Simulation summary

TiAl$_9$ (space group Cmmm, no. 65); DFT (PBE); calculated density: 2.97 g/cm³; signed distance to the hull of all other phases (positive above): 21 meV per atom; cohesive energy of the solid: 3.76 eV/atom; density of states at the Fermi level: 0.43 per eV per atom
Hg$_2$Ni$_3$F$_{12}$ (space group R-3, no. 148), element: Ni; PBEsol+U+V (U and V by linear response); PBEsol+U+V max. site moment: 1.74 μ_B
CsCuSe (space group Cmcm, no. 63); r2SCAN meta-GGA; heat of formation: -0.79 eV/atom
NaEuAsS4 (space group Ama2); r2SCAN meta-GGA; net spin moment: 0.00 Bohr magnetons per atom
Na2CuTe2 (space group Cmce); r²SCAN+rVV10; average volume per atom: 25.0 Å3/atom
GaCl (gallium monochloride) (space group Cmcm, no. 63); r²SCAN+rVV10; average volume per atom: 23.6 Å3/atom
Mn3Ir5P (space group P4/nmm), double counting: fixed, kelvin: 600; PBEsol+DMFT at 600 K with a fixed double counting; relative DMFT spectral weight of the magnetic ions at the poorer gap edge (taken as 0 for no gap or a gap set by a wide band): 0.0 %
Rb$_2$HgGePo$_4$ (space group I-42m, no. 121); r²SCAN+rVV10; net spin moment: 0.00 Bohr magnetons per atom